formula	space group	method	ΔHf [eV/atom]	experimental value
Ac2SrH4S2	I4/mmm	DFT (r2SCAN)	-1.4	-
MnZrB2O6	R-3	r²SCAN+U	-2.9	-
KLuMg6S8 (potassium lutetium magnesium sulfide)	R-3m	hybrid DFT (HSE06)	-1.7	-
MnNd2BaSeS4	I4/mcm	DFT (r2SCAN)	-2.1	-
MgBe2O3	Pbcn	hybrid DFT (HSE06)	-2.8	-
Ti2V3C5 (titanium vanadium carbide)	R-3m	DFT (r2SCAN)	-0.7	-
Ba2CuO3 (barium copper oxide)	Immm	r²SCAN+U	-2.2	-
Cs4FeIrO6 (cesium iron iridium oxide)	C2	r²SCAN+U	-1.5	-
KYHf2N4	R-3m	DFT (r2SCAN)	-1.7	-
TcSi (technetium silicide)	P-6m2	DFT (r2SCAN)	-0.5	-
TaSi2P4	P63/mmc	r²SCAN+D4	-0.4	-
SnLaPb2TlSe4S	R3m	DFT (r2SCAN)	-1.0	-
Lu3O4F	C2/m	DFT (r2SCAN)	-3.9	-
Fe3Te (iron telluride)	Pmmn	DFT (r2SCAN)	0.0	-
Sn2GeOsS4	P1	DFT (r2SCAN)	-0.4	-
trititanium pentoxide	C2/m	r²SCAN+U	-3.2	formation enthalpy = -584 kcal/mol (298 K)